Calculated properties

N_O with added H near the a-SiO2/a-InGaZnO4 interface, 1.1 Å into the amorphous InGaZnO4 from interface 2 by r2SCAN (remark: one site in one model; one charge is only metastable; the glass itself may hold the carrier; the same calculation in HSE06 missed its lab check) => thermodynamic transition level ε(+1/0) relative to the valence band maximum of amorphous InGaZnO4 -0.44 eV